First-principles data

LaMnSbO6 (P312) (-3% biaxial strain in the (10-10) plane) was studied in mTASK, where its total magnetic moment per atom equals 0.33 μ_B/atom. In3Ga (Pm-3m) (on the lattice of Mg3Ga) was studied in r2SCAN meta-GGA (remark: without LO-TO splitting), where its highest Γ-point phonon frequency equals 177 cm-1. Within PET-MAD-S 1.6 (machine-learned potential), IrCuIn2 (Pmmm) (remark: without LO-TO splitting) is found to have a highest Γ-point phonon frequency of 210 cm-1. Within PET-OMat-S (machine-learned potential), B5N2P2As (I-4m2) (under 5 GPa pressure) is found to have a lowest zone-center optical phonon frequency (negative if imaginary) of 168.5 cm-1. ZnMg2O3 (Cc) (biaxial ε_∥ = +2.4%, (001) plane) was studied in HSE06 hybrid DFT, where its calculated smallest valence-to-conduction band gap at the same k-point equals 3.899 eV. Ni2ZrSc (P4/mmm) was studied in DFT-LDA, where its calculated energy band gap equals 0.00 eV. Al2Ga2PN3 (R3m) was studied in DFT (PBEsol), where its formation energy equals -0.70 eV atom⁻¹. Within HSE06 hybrid DFT, SnBa3S4O (R3m) is found to have a calculated energy band gap of 3.33 eV. W7Cr2V3 (Immm) was studied in r2SCAN meta-GGA, where its first-shell Cr bond distance (max.) equals 2.647 Å. MgSr5O6 (C2/m) (biaxial ε_∥ = +1%, (100) plane) was studied in r2SCAN meta-GGA, where its lattice parameter a equals 6.134 Å, its lattice parameter b equals 10.80 Å, its cell parameter along the c axis equals 6.200 Å, its crystal density equals 4.796 g cm⁻³, its mean nearest-neighbor separation equals 2.431 Å and its minimum first-shell coordination distance d_min of Sr equals 2.501 Å. W2SrBaO8 (I-4) was studied in optPBE-vdW, where its orientationally averaged effective hole mass (harmonic average) equals 2.888 m_0, its Voigt–Reuss–Hill shear modulus equals 28.58 GPa, its Hill-averaged Young's modulus equals 74.48 GPa, its highest Gamma-point phonon wavenumber of the calculated cell equals 896.6 cm-1, its ΔH_mix relative to BaWO4 (I41/a) and SrWO4 (I41/a) equals 8.376 meV per atom and its Poisson's ratio from the Hill-averaged bulk and shear moduli equals 0.303. Ba2AsPS6 (R3) was studied in r2SCAN+D3(BJ), where its lowest zone-center optical phonon frequency (negative if imaginary) equals -60.70 cm-1.